With RPBE//rev-vdW-DF2, we obtain for the reaction Ni(CH2CHCH2)2* + H* -> Ni(CH2CHCH2)* + CH3CHCH2* on silicon-terminated NiSi2(111) precovered with 7.8 H/nm² (1.15 nm² of surface per periodic cell) (remark: the layer rearranges into a higher form than its reference, and a lower one may exist; the barrier may be too low, as DFT didn't follow the whole path; DFT didn't follow the whole path) an E_act vs. separately adsorbed reactants of 0.16 eV.